Calculated properties

Calculations on an H atom (neighbours In at 1.90 Å (which has 5 O), In at 1.92 Å (5 O); nearest O at 2.67 and 2.75 Å) at interstitial H (charge -1; as H on metal; nearest metals In at 1.9 Å, In at 1.9 Å, Ga at 3.2 Å, Ga at 3.2 Å and Zn at 3.3 Å) in amorphous InGaZnO4 with a low mass density of 4.75 g cm⁻³ with r²SCAN (remark: such values missed their lab check, which had only other elements; a learned potential made the glass; usually not the lowest form at this charge; includes a lasting rearrangement of the glass) yield a ²H NMR quadrupolar coupling parameter C_Q of 0.058 MHz and an EFG asymmetry parameter η of 0.21.